Relaxed structures from a DFT study of amorphous Ru30Si45O25; melt-quenched

They can include metastable forms, forms that only their symmetry keeps from distorting, and reference structures, such as a clean host or a free molecule. Many lattices were held, and may come from another functional. Learned potentials proposed many of the starting structures, and made any amorphous part.

A cell of the glass (35 O, 42 Ru and 63 Si atoms), relaxed in PBEsol with its volume free:
140
Lattice="12.4583 0 0 0 12.4583 0 0 0 12.4583" pbc="T T T"
Ru 12.456 7.428 0.001
Ru 8.553 8.063 0.043
O 2.147 10.24 0.039
Ru 8.661 1.028 0.192
Si 8.948 11.138 0.415
Ru 6.665 3.202 0.453
Ru 6.698 5.892 0.523
O 4.251 12.356 0.467
Si 11.547 5.266 0.633
Si 2.154 1.828 0.727
Ru 11.336 12.425 0.67
Si 3.015 9.034 0.784
O 4.557 9.678 0.831
Si 5.244 11.139 0.838
Ru 9.607 3.791 0.92
Ru 12.417 2.774 1.143
Si 4.876 7.084 1.14
Si 10.575 7.978 1.422
Si 2.22 4.076 1.611
Si 4.84 4.359 1.601
Si 1.312 6.332 1.681
O 2.148 0.576 1.836
Si 10.44 1.733 1.976
Si 0.528 0.603 2.23
Si 7.479 1.561 2.161
Si 8.165 6.999 2.182
Ru 8.902 9.529 2.162
Si 10.883 10.727 2.212
Si 7.681 4.365 2.255
O 5.829 11.547 2.275
O 2.502 9.201 2.353
Ru 9.107 12.243 2.624
Ru 11.65 6.462 2.748
Ru 3.381 5.828 2.812
O 4.766 7.406 2.777
Si 11.097 4.089 2.903
Ru 6.032 3.073 3.268
O 7.122 9.588 3.263
Si 7.085 11.295 3.303
Ru 6.273 6.084 3.533
Ru 9.199 5.374 3.643
Ru 9.151 2.577 3.721
Ru 0.908 4.307 3.673
O 0.586 0.181 3.8
Si 2.605 8.886 3.915
Ru 9.595 7.921 4.113
O 2.275 7.282 4.277
Si 7.249 8.243 4.34
Si 4.368 4.411 4.377
Si 0.761 6.519 4.517
O 4.017 9.204 4.603
O 1.378 9.729 4.626
O 6.472 11.678 4.747
Si 7.42 4.202 4.93
Si 9.578 12.048 4.889
Si 11.613 3.42 5.17
Si 12.457 0.366 5.29
O 8.885 1.051 5.422
O 11.945 1.862 5.533
Si 5.492 2.479 5.539
O 11.15 11.883 5.486
Si 2.085 3.804 5.615
O 6.437 8.914 5.618
Ru 11.504 7.54 5.827
O 8.948 10.807 5.792
O 4.921 0.926 5.891
Si 9.108 6.48 5.906
Si 0.665 9.049 5.935
Si 5.746 6.137 5.973
Si 4.812 9.025 6.045
Si 9.524 9.284 6.031
Si 5.66 11.925 6.091
Ru 9.55 4.035 6.23
O 1.171 0.1 6.408
Ru 0.231 5.172 6.5
O 4.729 10.652 6.535
Ru 4.236 4.298 6.695
Si 8.627 1.956 6.819
O 1.712 9.423 7.121
Ru 6.833 3.482 7.226
O 6.694 12.123 7.361
Si 2.325 5.787 7.456
Si 1.51 1.145 7.649
Ru 7.56 6.037 7.617
Ru 4.204 7.118 7.577
Si 11.403 3.55 7.846
O 3.282 0.647 7.977
O 9.304 0.961 7.95
Si 3.917 2.363 7.986
Ru 1.899 3.449 7.977
Ru 10.357 5.846 7.994
Si 7.874 8.325 8.04
Si 12.272 7.247 8.107
Ru 10.219 8.626 8.121
O 6.918 9.633 8.383
Si 8.724 4.149 8.562
Si 5.419 5.344 8.647
Si 6.533 11.171 8.67
Si 1.847 9.425 8.785
Si 10.951 10.604 8.863
O 5.226 2.165 8.979
O 3.371 8.679 9.042
O 2.283 11.002 9.008
Si 10.47 0.843 9.105
O 5.005 11.283 9.224
Si 3.547 11.954 9.199
Ru 0.071 1.961 9.287
Ru 0.219 5.016 9.329
Ru 3.152 5.393 9.775
Ru 8.831 6.971 9.836
O 7.482 11.823 9.857
Ru 12.408 8.84 10.001
Si 2.027 3.199 10.346
Si 3.941 7.643 10.258
Ru 7.078 4.724 10.368
Si 11.18 6.731 10.429
O 5.528 8.116 10.421
Si 5.584 2.806 10.531
Ru 10.035 4.505 10.464
Si 1.288 6.855 10.485
Si 9.612 9.123 10.472
Ru 12.087 11.788 10.497
O 3.297 0.292 10.566
Ru 9.541 11.502 10.621
O 5.775 0.989 11.04
Si 6.828 7.265 10.987
Si 12.071 3.532 11.171
Ru 10.619 1.757 11.256
Si 8.447 2.922 11.267
Si 4.906 5.219 11.435
Si 7.1 12.416 11.395
Si 0.535 1.151 11.592
Si 4.179 1.001 11.747
Si 0.677 10.128 11.814
Si 8.942 5.821 12.031
Ru 3.712 3.238 12.061
Ru 1.267 4.87 12.051
O 6.356 11.106 12.092
Ru 3.006 6.885 12.288
Ru 10.897 9.776 12.382

A cell of the glass (35 O, 42 Ru and 63 Si atoms), relaxed in PBEsol with its volume free:
140
Lattice="12.4018 0 0 0 12.4018 0 0 0 12.4018" pbc="T T T"
O 3.796 8.507 0.089
Si 6.984 8.307 0.438
Si 4.759 12.244 0.371
Si 10.048 5.907 0.543
Si 11.676 1.687 0.696
Si 4.308 7.117 0.712
Ru 7.543 0.778 0.797
Si 5.979 2.565 0.839
Ru 3.622 2.956 0.752
Ru 2.027 11.416 0.823
O 10.805 7.284 0.897
Si 11.93 11.243 0.921
O 11.019 4.685 0.992
Si 8.814 11.054 0.978
O 11.472 9.662 1.076
O 6.464 4.106 1.267
O 8.665 5.839 1.407
O 5.787 7.441 1.352
Si 2.154 1.287 1.467
Ru 6.1 10.853 1.743
O 3.33 6.504 1.835
Si 10.417 8.604 1.756
Ru 10.327 0.267 2.08
Si 1.943 3.826 2.062
Ru 8.167 9.109 2.367
Si 3.829 10.714 2.366
Ru 4.875 1.002 2.544
Si 8.672 2.039 2.503
Si 11.384 4.169 2.515
Ru 0.356 2.235 2.722
Si 1.546 10.08 2.687
Si 6.781 4.689 2.785
Si 8.602 6.64 2.898
Si 6.984 0.034 3.17
Si 2.432 6.799 3.155
Si 4.06 3.117 3.264
Ru 2.048 0.031 3.5
Ru 6.314 6.987 3.465
Si 5.76 9.262 3.457
Si 9.485 10.832 3.536
Ru 0.904 5.003 3.764
Ru 0.716 8.204 3.776
Ru 10.473 2.547 4.118
Ru 10.191 8.232 4.088
Si 11.741 9.966 4.173
Ru 11.541 12.198 4.187
Ru 7.953 3.368 4.325
Ru 10.105 5.251 4.278
Ru 3.481 8.823 4.273
Ru 4.913 11.352 4.401
Si 6.054 2.066 4.49
Ru 8.708 0.718 4.552
Ru 5.353 4.63 4.625
Si 7.891 8.29 4.712
Ru 7.445 10.618 4.824
Si 3.776 0.946 4.926
Si 3.07 4.794 4.859
Si 11.896 6.514 4.935
Ru 2.132 2.659 5.031
Si 0.017 1.785 5.157
Si 4.45 6.809 5.344
Si 2.772 10.96 5.259
Ru 7.678 5.863 5.574
Ru 1.891 6.735 5.742
Si 1.369 9.163 5.79
Si 9.627 3.755 5.984
Si 9.764 6.884 6.109
Ru 6.501 0.386 6.228
Ru 6.061 8.352 6.215
Ru 1.094 12.338 6.25
Si 6.728 3.851 6.404
Ru 11.642 8.334 6.446
Si 11.238 10.783 6.419
Ru 10.653 0.715 6.524
Ru 4.681 2.534 6.453
Si 8.717 11.779 6.558
Si 1.512 4.541 6.709
Ru 8.975 9.258 6.785
Si 5.805 10.573 6.915
Ru 8.37 1.962 6.992
Ru 3.395 8.991 7.075
Ru 3.899 11.971 7.091
Si 2.464 1.609 7.174
O 0.051 4.088 7.332
Si 7.678 7.262 7.501
O 9.915 3.804 7.634
O 2.595 4.397 7.931
Si 1.531 7.708 7.859
Ru 0.708 10.086 7.873
Si 6.04 1.819 8.298
Si 11.739 12.11 8.396
Si 11.336 3.785 8.461
Si 5.029 8.104 8.476
Si 10.537 8.68 8.507
Si 8.011 10.537 8.53
O 7.221 2.978 8.732
Si 2.959 10.459 8.819
Ru 1.576 0.065 8.974
Ru 3.896 1.407 9.042
Ru 6.133 11.939 9.025
Ru 9.274 12.39 8.971
O 7.701 6.773 9.05
O 10.294 7.161 9.081
O 11.472 2.357 9.242
O 1.513 6.829 9.234
Si 2.872 3.492 9.266
O 5.153 6.684 9.322
O 11.347 4.873 9.621
O 5.704 8.979 9.735
Si 0.509 1.9 9.927
O 10.74 9.512 9.918
O 1.35 3.311 10.003
O 3.63 4.581 10.189
Si 6.552 6.447 10.19
Si 10.841 6.241 10.274
Si 6.978 3.317 10.411
O 6.602 4.876 10.523
Si 10.251 10.954 10.576
Si 5.576 10.279 10.719
Si 7.665 0.235 10.76
Si 1.249 7.069 10.829
Ru 3.687 11.606 10.779
O 8.529 3.267 11.003
Ru 5.661 1.522 11.127
O 12.063 6.94 11.059
O 1.654 8.617 11.138
Si 0.917 12.086 11.234
Si 3.287 1.574 11.289
O 9.693 5.893 11.37
O 6.994 7.32 11.511
O 11.703 11.346 11.486
O 0.215 1.364 11.572
Si 3.271 4.884 11.74
O 1.972 5.938 11.74
Si 2.741 9.626 11.866
O 9.284 10.508 11.856
Si 8.978 2.143 12.084
O 10.556 2.471 12.144
O 4.536 5.914 12.074
O 6.288 9.73 12.161

A cell of the glass (35 O, 42 Ru and 63 Si atoms), relaxed in PBEsol with its volume free:
140
Lattice="12.3995 0 0 0 12.3995 0 0 0 12.3995" pbc="T T T"
O 3.81 8.497 0.049
Si 6.979 8.319 0.446
Si 4.722 12.246 0.376
Si 10.055 5.905 0.55
Si 11.668 1.696 0.697
Ru 3.61 2.935 0.737
Si 4.307 7.112 0.699
Ru 7.551 0.785 0.798
Si 5.977 2.571 0.83
Ru 2.038 11.407 0.812
O 10.792 7.298 0.885
Si 11.935 11.247 0.923
O 11.035 4.697 1.016
Si 8.816 11.055 0.99
O 11.474 9.669 1.078
O 6.464 4.109 1.256
O 8.666 5.841 1.402
O 5.778 7.446 1.352
Si 2.137 1.279 1.47
Ru 6.099 10.861 1.732
O 3.307 6.514 1.811
Si 10.418 8.613 1.756
Ru 10.334 0.273 2.085
Si 1.937 3.807 2.065
Ru 8.167 9.113 2.377
Si 3.836 10.695 2.357
Ru 4.878 1.005 2.541
Si 8.699 2.033 2.502
Si 11.387 4.152 2.53
Ru 0.334 2.222 2.742
Si 1.565 10.05 2.66
Si 6.779 4.689 2.774
Si 8.608 6.642 2.896
Si 6.987 0.03 3.173
Si 4.068 3.127 3.242
Si 2.438 6.796 3.153
Ru 2.045 0.011 3.492
Ru 6.319 6.988 3.463
Si 5.773 9.266 3.451
Si 9.495 10.828 3.556
Ru 0.908 4.999 3.768
Ru 0.722 8.206 3.782
Ru 10.208 8.261 4.089
Ru 10.442 2.59 4.197
Si 11.771 9.988 4.173
Ru 11.525 12.211 4.21
Ru 7.942 3.354 4.304
Ru 10.111 5.272 4.261
Ru 3.494 8.812 4.267
Ru 4.922 11.352 4.385
Ru 8.722 0.71 4.55
Si 6.04 2.068 4.484
Ru 5.357 4.628 4.618
Si 7.9 8.272 4.721
Ru 7.448 10.606 4.837
Si 3.768 0.942 4.908
Si 3.075 4.784 4.856
Si 11.901 6.519 4.935
Ru 2.123 2.65 5.014
Si 12.397 1.801 5.19
Si 2.785 10.948 5.247
Si 4.455 6.799 5.339
Ru 7.706 5.83 5.616
Ru 1.892 6.731 5.74
Si 1.369 9.172 5.796
Si 9.449 3.971 6.048
Si 9.766 6.909 6.095
Ru 6.498 0.387 6.218
Ru 6.069 8.328 6.223
Ru 1.088 12.312 6.237
Ru 4.662 2.53 6.439
Si 6.714 3.828 6.41
Si 11.208 10.766 6.432
Ru 10.651 0.707 6.55
Ru 11.647 8.325 6.462
Si 8.7 11.787 6.575
Si 1.501 4.532 6.691
Ru 8.977 9.254 6.799
Si 5.81 10.56 6.903
Ru 8.39 1.971 6.965
Ru 3.4 8.978 7.071
Ru 3.902 11.956 7.083
Si 2.455 1.589 7.159
O 0.041 4.067 7.311
Si 7.684 7.257 7.522
O 9.88 3.815 7.662
O 2.593 4.381 7.906
Si 1.531 7.698 7.858
Ru 0.704 10.077 7.884
Si 6.047 1.82 8.269
Si 11.323 3.788 8.447
Si 11.734 12.088 8.408
Si 5.033 8.096 8.481
Si 10.541 8.678 8.526
Si 8.007 10.529 8.543
O 7.199 3.006 8.71
Si 2.955 10.451 8.81
Ru 1.573 0.066 8.972
Ru 3.904 1.397 9.02
Ru 6.133 11.941 9.014
Ru 9.266 12.385 8.982
O 7.703 6.763 9.069
O 10.278 7.167 9.108
O 11.457 2.362 9.237
Si 2.876 3.484 9.246
O 1.514 6.808 9.226
O 5.154 6.681 9.339
O 11.381 4.889 9.591
O 5.71 8.979 9.735
Si 0.497 1.902 9.918
O 10.745 9.514 9.933
O 1.353 3.304 9.985
O 3.639 4.569 10.169
Si 6.552 6.443 10.208
Si 10.848 6.229 10.279
Si 6.968 3.314 10.398
O 6.604 4.873 10.546
Si 10.249 10.954 10.587
Si 5.576 10.284 10.711
Si 7.657 0.239 10.766
Si 1.255 7.053 10.821
Ru 3.684 11.604 10.765
O 8.529 3.247 10.967
Ru 5.656 1.516 11.123
O 12.067 6.931 11.066
O 1.66 8.604 11.12
Si 0.917 12.094 11.234
Si 3.281 1.577 11.258
O 9.713 5.847 11.374
O 7.001 7.328 11.518
O 11.701 11.356 11.491
O 0.208 1.374 11.568
Si 3.283 4.868 11.725
O 1.983 5.921 11.725
Si 2.745 9.617 11.841
O 9.285 10.503 11.867
Si 8.98 2.15 12.073
O 4.544 5.902 12.068
O 10.554 2.499 12.152
O 6.294 9.744 12.156

A cell of the glass (35 O, 42 Ru and 63 Si atoms), relaxed in PBEsol with its volume free:
140
Lattice="12.3729 0 0 0 12.3729 0 0 0 12.3729" pbc="T T T"
Si 12.212 11.718 0.036
Ru 11.907 9.21 0.163
O 0.57 0.792 0.442
O 3.032 6.076 0.376
Si 8.248 7.446 0.375
Si 5.887 8.414 0.413
Ru 5.197 10.848 0.701
O 9.638 6.582 0.825
Si 11.3 7.036 0.817
O 2.671 8.685 0.782
Ru 7.629 0.2 0.91
O 11.321 4.11 0.869
O 8.738 3.677 0.975
Si 7.562 2.554 1.098
O 2.95 0.97 1.308
Ru 10.29 11.194 1.354
O 5.151 7.38 1.481
Ru 7.721 9.57 1.6
Si 3.976 6.263 1.659
Si 1.357 9.202 1.669
Si 1.373 1.239 1.84
Si 10.097 3.652 1.825
O 4.658 4.782 1.806
O 1.331 2.868 2.01
O 6.689 3.208 2.317
O 11.858 6.499 2.329
O 10.277 2.144 2.428
Si 3.684 10.983 2.388
Si 9.36 0.767 2.528
Ru 4.76 0.626 2.615
Si 12.329 11.337 2.727
Si 6.567 11.543 2.79
Si 5.467 3.994 2.972
O 9.953 4.772 3.014
O 3.179 6.686 2.985
Si 9.601 9.429 3.102
Ru 11.818 9.046 3.236
Si 11.387 5.382 3.483
Si 7.196 8.363 3.507
O 4.568 2.758 3.613
Si 0.961 2.869 3.627
Ru 5.118 9.446 3.576
Ru 2.098 10.124 3.736
O 12.232 4.043 3.769
Ru 0.945 0.504 4.135
O 5.842 5.097 4.11
O 8.951 0.844 4.213
O 7.877 7.039 4.165
Si 2.808 7.782 4.176
Ru 10.515 11.451 4.241
O 2.219 3.568 4.426
Si 3.241 0.192 4.502
Ru 7.949 10.349 4.518
O 1.45 6.952 4.687
O 11.386 6.189 4.89
Si 3.603 2.922 4.996
Ru 5.599 11.815 5.015
Si 7.585 0.775 5.233
Si 12.353 7.506 5.209
Si 0.172 10.169 5.325
O 7.079 2.359 5.465
Si 5.185 5.685 5.516
Si 8.739 7.385 5.575
Si 3.713 10.23 5.569
Ru 10.41 9.056 5.785
Si 6.139 9.603 5.794
O 8.949 5.791 5.943
Si 11.888 0.223 6.023
Ru 4.446 7.953 6
Si 9.529 11.095 6.362
Ru 1.867 11.528 6.463
O 10.031 3.475 6.607
Ru 3.849 1.258 6.68
Si 5.949 2.522 6.692
Ru 4.193 4.078 6.97
Si 9.504 4.916 7.143
Si 2.459 8.303 7.138
Ru 7.91 8.959 7.138
Si 1.845 3.73 7.326
Si 5.124 11.739 7.29
Ru 7.525 11.928 7.312
Ru 0.175 8.29 7.448
Si 11.137 2.654 7.545
Si 3.811 6.296 7.5
Ru 0.781 1.547 7.589
Ru 11.641 11.009 7.806
O 10.849 5.411 7.947
Ru 6.191 6.217 7.91
O 7.004 2.777 8.041
Ru 3.822 9.977 8.154
O 8.353 5.071 8.327
Si 5.798 8.564 8.268
Si 1.141 6.39 8.387
Si 1.398 10.154 8.432
Si 8.026 1.515 8.451
Si 2.897 12.262 8.527
Ru 10.243 8.863 8.6
Ru 10.267 0.889 8.684
Si 3.462 2.289 8.737
Si 9.23 10.978 8.725
Ru 0.23 4.325 8.873
Si 11.138 6.743 8.933
Si 8.08 7.472 8.925
Si 5.203 4.371 9.105
Ru 5.59 0.946 9.158
Ru 2.966 5.274 9.409
Si 6 11.001 9.516
Si 0.002 0.207 9.601
Ru 2.194 8.136 9.723
Si 4.699 6.791 9.94
Si 8.575 5.197 10.068
Si 12.134 8.953 10.138
Ru 8.032 9.5 10.085
Ru 7.973 12.342 10.244
Ru 2.049 1.072 10.33
O 8.945 3.636 10.341
Si 10.183 2.515 10.368
Si 1.799 3.417 10.476
O 11.439 3.598 10.565
Ru 5.156 9.017 10.603
Ru 3.852 11.378 10.62
Ru 4.175 3.063 10.744
Ru 9.613 7.268 10.718
Ru 1.28 10.728 10.731
Ru 10.676 11.004 10.665
Ru 6.871 6.573 10.945
Ru 12.344 6.676 11.006
Si 6.038 4.501 11.419
Si 2.177 6.279 11.392
Si 6.357 1.336 11.497
Si 3.078 9.392 11.698
Si 7.141 10.657 11.826
O 10.226 1.854 11.885
O 6.862 3.043 11.946
Si 12.087 4.507 11.858
Si 9.605 0.333 12.004
O 1.173 3.711 11.979
Si 3.633 0.597 12.199
Si 9.473 9.484 12.167
O 4.866 1.765 12.275
